Calculated properties

| Formula | System | Theory | Remark | Segregation energy to a covered site of the outermost atomic layer from the fifth (negative values favor segregation) [eV] | ΔE<sub>seg</sub>, 5th atomic layer → threefold outermost-layer site (< 0 if favourable) [eV] | E<sub>seg</sub> (atomic layer 5 → 3, negative if favorable) [eV] |
|---|---|---|---|---|---|---|
| H/GaN(0001) | neutral Sn atom on Ga's site, 0.75 ML H coverage, 1.05 nm² surface cell | r2SCAN+rVV10 | this method missed its lab check; the polar slab has an unscreened field; the reference has a trapped carrier, so it depends on that one's depth | -1.14 | -1.73 | -0.43 |
| H-covered GaN(0001) | neutral Y atom on Ga's site, H on three top atoms in four, 1.05 nm² cell | ωB97M-V//r2SCAN+rVV10 | r2SCAN+rVV10 missed its lab check; includes a rearrangement of the surface | 0.11 | -1.49 | 0.02 |
| H-covered AlN(0001) | neutral Sc atom on Al's site, H on three top atoms in four, 1.00 nm² cell | RPBE//r2SCAN+rVV10 | r2SCAN+rVV10 missed its lab check; includes a rearrangement of the surface | -1.12 | -1.12 | 0.09 |
| H/GaN(000-1) | neutral As atom on N's site, 0.75 ML H coverage, 1.05 nm² surface cell | ωB97M-V//r2SCAN+rVV10 | r2SCAN+rVV10 missed its lab check | -0.66 | -2.76 | -0.41 |